Calculated properties

At the HSE level, Sr3Co2O6 (space group C2/m, no. 12) shows a maximum absolute site-projected moment within Co spheres of 2.90 μ_B and a maximum absolute site-projected moment within O spheres of 0.22 μ_B.